First-principles data

When a Fe-on-Rh substitution (11-fold site) in NbRh₅Si (space group P4/mmm) (substitution level 1/20) is calculated with HISS, the N(E) within ~0.4 eV of E_F is 0.362 states/eV per atom, the spin polarisation of the electronic states near the Fermi level is -3.45 %, the total spin magnetic moment of the cell is 1.526 Bohr magnetons and the largest atomic spin magnetic moment is 3.450 Bohr magnetons.
When the (100) surface of BaCu2GaS4 (space group I-42m) (12.7 Å film) is calculated with PBEsol, the N(E) within ~0.2 eV of E_F is 0.749 states/eV per atom.
We ran r²SCAN on the tetragonal MnRh₂Sb (100) surface (film thickness 6.1 Å) and found that its mean nearest-neighbour distance is 2.654 Å, its z_max − z_min of the slab's atomic positions is 4.419 Å and its shortest interatomic contact is 2.559 Å.
We ran PBEsol on the (110) surface of CrMn2Si (space group P4/mmm) (7.9 Å film) (remark: doubtful) and found that its surface energy per unit area is 2.70 J m-2.
When the Pt₃SeTe₅ (101̄0) surface (space group P31m) (film thickness 18.1 Å) is calculated with SG4, the vacuum work function is 4.70 eV.
When a neutral missing Pt atom (next to 3 Ge, 4 Pt and 2 Si) in Pt₆Ge₃Si (space group C2/m) (30-atom host supercell, chemical potentials taken from the elemental phases) is calculated with LDA (remark: doubtful: it includes the strain energy of another functional's geometry), the formation energy is 1.25 eV.
We ran MACE-MPA-0 (machine-learned potential) on Sc₈Te₁₁Se (space group C2) and found that its V/N is 30.2 Å3/atom.
We ran PBEsol on the Ti₄RuCoCu₂ (110) surface (space group P4mm) (film thickness 10.8 Å) and found that its vacuum work function is 4.39 eV.